Calculated properties

Compound	Case	Method	Remark	Potential energy referenced to the undisturbed surface and a distant projectile [eV]
clean m-HfO<sub>2</sub>(-111)	one impact of a neutral 25 eV Ar atom, 30° from the surface normal, b = 1.97 Å from O (1.0 Å below top) and b = 0.48 Å from Hf (1.5 Å below top), T<sub>slab</sub> = 0 K, at the peak-force instant of the projectile	RPBE on r2SCAN geometries	not checked against measurements; one trajectory, not a mean	18.28